Formula, Space group, System, Theory, Remark, Result, lab value
PtNi2Ti, #123, -1.5% (001) biaxial strain, PET-MAD-S 1.6 (machine-learned potential), -, mean atomic volume 12.5 Å^3/atom, -
SnNbTi2, #131, lattice parameters set to Ti2VSn values, r2SCAN, -, computed energy band gap 0.00 eV, -
C2HCl5, #62, -, rVV10, -, directional harmonic mean hole mass ⟨1/m_h*⟩⁻¹ 3.123 m_0, -
SnCd2Pb2Se5, #2, "P-1 ordering, 60% unlike pairs", PBEsol, -, ρ 7.497 g/cm3; mean nearest-neighbour (NN) spacing 2.869 angstrom; unit-cell parameter a 7.211 angstrom; lattice parameter b 8.309 angstrom; c 9.332 angstrom, -
MnS2, P63mc, spins 90° spiral, HSE06, -, largest local spin magnetic moment μ_spin 3.386 Bohr magnetons, "MnS2 (Pa-3): ordered moment 5 μB (for Mn, 4.2 K)"
C16H8F6O6S2, P-1, -, r²SCAN+D3(BJ), doubtful, directional harmonic mean hole mass ⟨1/m_h*⟩⁻¹ 3.080 m_0, -
Au2CuPbSe4, I-42m, -, PET-OMat-S (machine-learned potential), -, heat of formation -0.10 eV per atom, -
GaAlS2Se, #36, -1.6% (010) biaxial strain, HSE06+D3, -, mean atomic volume 20.5 Å^3/atom, -
NbMnRuGa, F-43m, -1.5% biaxial strain in the (001) plane, LDA, -, net magnetization 0.19 μ_B/atom, -
Al2Ga3N3As2, C2, -3% biaxial strain in the (001) plane, PBEsol, -, mean atomic volume 14.2 Å^3/atom, -
CrPbLi2O4, #121, -, PBEsol, doubtful: the cell is unstable against strain in DFT, B_0 88 GPa, -
MoVSiC3, #156, -, r2SCAN, -, heat of formation 0.10 eV per atom, -
Li2Na2TlRb3Te4, #42, -, PET-OMat-S (machine-learned potential), -, heat of formation -0.92 eV per atom, -
Ni4Ta, #166, -, PBEsol, without LO-TO splitting, highest phonon wavenumber at q = 0 (without LO–TO splitting) 282 cm^-1, -
Ga2TeS, #164, uniaxial strain ∥ [1-100]: -1.6%, r²SCAN+D3(BJ), -, strain energy per atom 1.891 meV per atom; uniaxial stress σ (positive in tension) -1.481 GPa, -
Pb3Sn2S2Se3, #160, -, r2SCAN, -, heat of formation -0.56 eV per atom, -